First-principles data

r²SCAN ΔSCF on r²SCAN+rVV10 geometries predicts that a surface Al atom (bonded to 5 O, and to Cl of the adsorbate; 0.2 Å below the adsorbate-free surface's top heavy atom; one of 2 alike) beside intact adsorbed HfCl4 on bare α-Al2O3(1-102) (coverage 0.82 per nm²) (remark: its lab check passed, but had no case like this; its calibration, in a metal, may not carry over) has a binding energy Eb of the aluminum 2p3/2 level with respect to the vacuum level of the surface without adsorbates (calibrated to one measured line) of 79.23 eV.